We ran DFT-PBEsol on Ti3VSi4 (#47) and found that its length of lattice vector a is 3.501 Å, its length of lattice vector b is 4.181 Å and its lattice constant c is 7.523 Å.